DFT results

Q: What does SevenNet-l3i5 (machine-learned potential) give for orthorhombic TiCoCu (Cmcm)?
A: The bulk modulus is 176 GPa.

Q: What does PET-MAD-S 1.6 (machine-learned potential) give for orthorhombic Ag2HgGeSe2Te2 (Fmm2)?
A: The bulk modulus is 46 GPa.